{"compound": "HgCdC4N4S4", "space_group": "I-4", "system": "+1.5% [100] uniaxial strain", "method": "GGA-PBEsol", "strain-induced change in total energy [meV per atom]": 0.251, "uniaxial tensile stress (negative in compression) [GPa]": 0.266}
{"compound": "Mo3WO12 (molybdenum tungsten oxide)", "space_group": "Cm", "system": "external pressure of 6 GPa", "method": "DD-r²SCANH", "calculated smallest direct gap [eV]": 2.765}
{"compound": "Ta3NbW2 intermetallic", "space_group": "P4/mmm", "method": "GGA-PBEsol", "calculated band gap [eV]": 0.00}
{"compound": "BaBi intermetallic", "space_group": "P-6m2", "method": "DFT-LDA", "remark": "without LO-TO splitting", "highest-frequency Γ mode without LO–TO splitting [cm-1]": 105}